DFT results

orthorhombic ordered W0.375Mo0.625 [Cmm2], uniaxial strain ∥ [100]: +3.6% | EAM (force field) | strain energy: 22.35 meV/atom | σ_uniaxial (tensile > 0): 12.12 GPa
Ruddlesden-Popper Ba2ZrO4 [I4/mmm], +3% uniaxial strain along [110] | PBEsol | strain energy: 7.096 meV/atom | σ_uniaxial (tensile > 0): 4.593 GPa
rhombohedral barium titanium oxide [R3m], uniaxial strain ∥ [0001]: -1.5% | rigid-ion Morse (force field) (remark: doubtful) | strain energy: 2.826 meV/atom | σ_uniaxial (tensile > 0): -4.726 GPa
KMgH3 [Pm-3m], -0.75% biaxial strain in the (001) plane | PBE | strain energy: 0.347 meV/atom | mean biaxial stress (tension positive): -0.572 GPa
HfSSe [P3m1], +0.5% biaxial strain in the (0001) plane | PET-OMAD-S+D3(BJ) (machine-learned potential) | strain energy: 0.475 meV/atom | mean biaxial stress (tension positive): 0.705 GPa
monoclinic BiSbSeTe2 [C2/m], +3% biaxial strain parallel to (100) | PET-MAD-S 1.6+D3(BJ) (machine-learned potential) | strain energy: 9.859 meV/atom | mean biaxial stress (tension positive): 1.512 GPa
trigonal ordered In0.25Ga0.75Te0.5Se0.5 [P3m1], +2% biaxial strain parallel to (0001), zero out-of-plane strain | PBE+D3(BJ) | strain energy: 5.817 meV/atom | mean biaxial stress (tension positive): 1.687 GPa
cubic AgBa2Sb [Fm-3m], shear strain of +3.38% between the [110] and [001] directions | r2SCAN | strain energy: 2.201 meV/atom | tangential stress: 0.565 GPa
orthorhombic Hf4CN3 [Cmmm], +3% biaxial strain parallel to (100), zero out-of-plane strain | PET-OMAD-S (machine-learned potential) | strain energy: 36.52 meV/atom | mean biaxial stress (tension positive): 15.91 GPa
trigonal ordered W0.25Mo0.75SSe [P3m1], uniaxial strain ∥ [11-20]: -1.5% | PBE+D3(BJ) | strain energy: 2.761 meV/atom | σ_uniaxial (tensile > 0): -3.169 GPa
tetragonal PbCu2GeS4 [I-4], -1.2% biaxial strain parallel to (001) | PET-MAD-S 1.6 (machine-learned potential) | strain energy: 0.930 meV/atom | mean biaxial stress (tension positive): -0.578 GPa
orthorhombic tantalum(V) oxide [Cmmm], uniaxial strain ∥ [001]: +1.5% | PBE (remark: doubtful) | strain energy: 6.204 meV/atom
tetragonal SnZrBa2O6 [P4/mmm], uniaxial strain ∥ [001]: -3% | PET-OMat-S (machine-learned potential) | strain energy: 10.94 meV/atom | σ_uniaxial (tensile > 0): -8.106 GPa
rhombohedral Ga3NO3 [R-3m], uniaxial strain ∥ [11-20]: -1% | GFN1-xTB (tight binding) | strain energy: 0.594 meV/atom | σ_uniaxial (tensile > 0): -1.706 GPa
Ge2MoCrTe6, nanosheet, biaxial strain ε∥ = -1% | PET-OMat-S (machine-learned potential) | strain energy: 1.607 meV/atom | average in-plane stress (tensile positive): -0.620 N/m
tetragonal MgKSb [P4/nmm], -4.5% biaxial strain parallel to (110) | LDA (remark: doubtful) | strain energy: 26.39 meV/atom
KLaHf2O6 [I-42m], +3% uniaxial strain along [001], other dimensions held | PBE | strain energy: 11.41 meV/atom | σ_uniaxial (tensile > 0): 8.663 GPa
omega-titanium, uniaxial [11-20] strain of +1%, laterally clamped | GFN1-xTB (tight binding) | strain energy: 2.092 meV/atom | σ_uniaxial (tensile > 0): 2.274 GPa
Cu3VSeS3 [R3m], +0.75% biaxial strain in the (0001) plane | SevenNet-l3i5 (machine-learned potential) | strain energy: 0.439 meV/atom | mean biaxial stress (tension positive): 0.456 GPa
monoclinic GeSi2P4 [P21/m], +2.4% biaxial strain parallel to (100) | PBEsol | strain energy: 8.566 meV/atom | mean biaxial stress (tension positive): 2.629 GPa
monoclinic Co4YCeSi4 [C2/m], -2% biaxial strain parallel to (001) | PET-OMat-S (machine-learned potential) | strain energy: 10.42 meV/atom | mean biaxial stress (tension positive): -5.775 GPa
ferroelectric orthorhombic zirconium oxide, +2% biaxial strain parallel to (100), zero out-of-plane strain | PET-OMat-S (machine-learned potential) | strain energy: 13.61 meV/atom | mean biaxial stress (tension positive): 8.947 GPa
In2PAs [P-4m2], +2.25% biaxial strain in the (001) plane, other dimensions held | LDA | strain energy: 10.93 meV/atom | mean biaxial stress (tension positive): 2.853 GPa
hexagonal Co6HfGe3Si3 [P-6m2], uniaxial strain ∥ [11-20]: -0.75% | MACE-MPA-0 (machine-learned potential) | strain energy: 0.599 meV/atom | σ_uniaxial (tensile > 0): -2.038 GPa